Simulation summary

formula; method; remark; result
non-crystalline Si25.7Mg11.5O62.8; r2SCAN with HSE06's shift; a learned potential made the glass; "calculated Tauc gap 6.113 eV; refractive index at 633 nm 1.530"
non-crystalline Hf20.5La15.4O64.1; r2SCAN with HSE06's shift; a learned potential made the glass; "calculated Tauc gap 5.319 eV; refractive index at 633 nm 2.074"
non-crystalline Ti23.3Ga12O64.7; r2SCAN with HSE06's shift; a learned potential made the glass; "calculated Tauc gap 4.147 eV; refractive index at 633 nm 2.228"
non-crystalline Hf29.1Ta3.6O67.3; r2SCAN with HSE06's shift; a learned potential made the glass; "calculated Tauc gap 5.013 eV; refractive index at 633 nm 2.112"
non-crystalline Ta19.8Hf6.4Ba5.8O68.1; r2SCAN with HSE06's shift; a learned potential made the glass; "calculated Tauc gap 4.876 eV; refractive index at 633 nm 2.015"
non-crystalline germanium-arsenic-tellurium (39 at.% Ge, 26 at.% As and 35 at.% Te); r2SCAN with HSE06's shift; "a learned potential made the glass; this method failed a lab check: Tauc gap, between like materials"; calculated Tauc gap 0.459 eV
amorphous Ta74Bi14Ti12 oxide; r2SCAN with HSE06's shift; a learned potential made the glass; "calculated Tauc gap 4.343 eV; refractive index at 633 nm 2.172"
non-crystalline Si29.8Ca5.3O64.9; r2SCAN with HSE06's shift; a learned potential made the glass; "calculated Tauc gap 6.788 eV; refractive index at 633 nm 1.508"